{"formula": "(110) PtPd4 surface", "sg": "I4/m", "case": "slab thickness = 4.3 Å", "xc": "DFT-HSE06", "work function [eV]": 4.7}
{"formula": "Sc4InAlN6", "sg": "P3m1", "case": "Hg substituting for In, 1 in 4", "xc": "DFT-r2SCAN", "substitution energy [eV]": 3.9}